DFT results

diamond-cubic Ge, divacancy (V2), at the measured lattice, charge -1, spin 1/2, about Cs symmetry, nucleus: Ge with 3 Ge at 2.47 to 2.54 Å, 4.49 Å from the atom with the most spin, mean of 2 alike; DD-PBE0 on HSE06 geometries (remark: this charge is never the stable one; may be spin-contaminated; the isotropic part lacks core polarization); isotropic ⁷³Ge hyperfine coupling a -61.8 MHz; axial ⁷³Ge hyperfine coupling b (A∥ = a + 2b) -2.76 MHz
rutile GeO2 (P42/mnm), N on O's site, charge 0, spin 1/2, about C2v symmetry, nucleus: Ge with 6 O at 1.88 to 1.91 Å, 4.35 Å from the atom with the most spin; r2SCAN on HSE06 geometries (remark: the isotropic part lacks core polarization); isotropic ⁷³Ge hyperfine coupling a 1.49 MHz; axial ⁷³Ge hyperfine coupling b (A∥ = a + 2b) 0.04 MHz
zinc-blende SiGe (F-43m), vacancy of Ge, an ordered alloy, charge -2, spin 1, about D2d symmetry, nucleus: Ge with 4 Si at 2.40 to 2.41 Å, 6.26 Å from the atom with the most spin, mean of 8 alike; DD-PBE0 on HSE06 geometries (remark: a lower, rearranged state exists; the state is in doubt; the isotropic part lacks core polarization); isotropic ⁷³Ge hyperfine coupling a -0.91 MHz; axial ⁷³Ge hyperfine coupling b (A∥ = a + 2b) -0.19 MHz